Pt5Ni(10-10) surface (P-62m), 8.1 Å thick / HSE (remark: doubtful: the cells may be in different spin or electronic states, so their differences needn't come from the stated change) / total magnetic moment per atom: 0.67 μB per atom
Ru2GeSn (P4/mmm), neutral Sn_{Ge} defect, 32-atom cell, μ_i = μ_i(pure element) / r²SCAN / defect formation energy: 0.51 eV
Ti3ZnAl2 (P4/mmm), Pb_{Al} defect, 1/18 substitution / r2SCAN+rVV10 / substitution energy: 1.10 eV
Zr2WSi2 (P4/mbm) / OFR2 / DOS within ~0.4 eV of E_F: 0.370 states/eV per atom
AgZnPS4 (I-4) / GGA-PBEsol / mass per unit volume: 3.691 g/cc / average nearest-neighbour interatomic distance: 2.158 Å / lattice constant a: 5.672 Å / cell parameter along the c axis: 9.298 Å / average nearest-neighbor distance for sulfur atoms: 2.059 Å [experimental value: AgZnPS4 (orthorhombic, Pna21): density = 3.829 g/cm³ (calculated from X-ray cell)]
HfNbZr2Ti4As4 (Amm2) / GGA-PBEsol / DOS within ~0.4 eV of E_F: 0.627 states/eV per atom / Voigt–Reuss–Hill shear modulus: 72.62 GPa / VRH-averaged elastic modulus E: 188.7 GPa / Γ-point frequency of the computational cell's topmost phonon branch: 364.4 cm^-1 / E_mix (ref. HfZrTi2As2 and NbZrTi2As2, both Cmcm): -2.191 meV per atom / Poisson's ratio (Hill): 0.299
δ-chromium(001) surface, 6.2 Å thick / GGA-PBEsol / specific surface energy: 3.78 J/m² [experimental value: Cr (bcc, Im-3m): mean surface energy = 2.2 J/m²]
NbWAlC (P-3m1), neutral Al_{Nb} defect, cell size N_atoms = 32 / LDA / DOS within ~0.4 eV of E_F: 0.417 states/eV per atom
HfZrS2Se2 (C2/m), sheet, 1 layer / optB88-vdW / electron band mass: 0.46 m₀
Mg3Cd2ZnSe6 (P3m1) / HSE / calculated largest spacing between adjacent energy levels near the Fermi level: 2.174 eV / calculated energy gap between occupied and unoccupied states: 2.174 eV
aluminum monoxycarbide (P-4m2), neutral V_{O} defect, 32-atom cell, μ_i = μ_i(pure element) / SevenNet-l3i5 (machine-learned potential) / defect formation energy: 6.42 eV
Ti8Ta(110) surface (I4/mmm), 12.2 Å thick / MACE-MPA-0 (machine-learned potential) / specific surface energy: 1.46 J/m²
LuAG (LuAG), Y_{Lu} defect, 1/12 substitution / r²SCAN / substitution energy: -0.14 eV
YInSe3 (P3m1) / HSE06+D3(BJ) / calculated minimum direct energy gap: 1.467 eV / reciprocal of the direction-averaged inverse hole effective mass: 0.551 m₀
Ga2SeS, As_{S} defect in a sheet, 1/8 substitution / MS-B86bl / E_vac − E_CBM: 5.12 eV
UCoGa5 (P4/mmm) / r²SCAN / DOS within ~0.4 eV of E_F: 0.710 states/eV per atom